First-principles data

methylated a-SiO2 slab modeling SiOCH, bearing 2.8 Si-CH3 groups and 1.4 OH groups per nm², reaction CF3C2H4SH → C3H4F3S* + H* (by S-H scission, opening one of the surface's Si-O bonds), 1.45 nm² periodic slab model
functional: r2SCAN+rVV10
remark: one patch of a glass that a learned potential made; the slab may have a lower form
d_TS(H–O) of the bond formed in the reaction: 1.30 Å
d_TS(S–Si) of the bond formed in the reaction: 2.35 Å
d_TS(S–H) of the bond cleaved in the reaction: 1.55 Å
d_TS(O–Si) of the bond cleaved in the reaction: 1.87 Å
lower bound on the imaginary frequency along the reaction coordinate at the transition state: 951 1/cm